Crystal & Case & Theory & Zero-point vibrational energy (ZPVE) [eV] \\
\hline
gaseous Y(NH2)(NEtMe)2⁻ & doublet, anion of: amidobis(ethylmethylamido)yttrium & ωB97X-D3(BJ) & 6.555 \\
gaseous Pt(CO)2(py)⁻ & doublet, in loosely held pieces, anion of: dicarbonyl(pyridine)platinum & ωB97X-D3(BJ) & 2.849 \\
gaseous Pt(OH)(acac)⁻ & doublet, anion of: (acetylacetonato)(hydroxo)platinum & ωB97X-D3(BJ) & 3.398 \\
gaseous TeMe(NHtBu)⁻ & doublet, anion of: (tert-butylamido)(methyl)tellurium & ωB97X-D3(BJ) & 4.692 \\
gaseous PMe2(tBu)⁺ & doublet, cation of: (tert-butyl)dimethylphosphine & ωB97X-D3(BJ) & 5.406 \\
gaseous Mg(OH)(acac)⁻ & doublet, anion of: (acetylacetonato)(hydroxo)magnesium & ωB97X-D3(BJ) & 3.337 \\
gaseous Y(NEtMe)2(OH) & name: bis(ethylmethylamido)(hydroxo)yttrium & ωB97X-D3(BJ) & 6.305 \\
gaseous Mn(OH)(acac) & name: (acetylacetonato)(hydroxo)manganese & ωB97X-D3(BJ) & 3.414 \\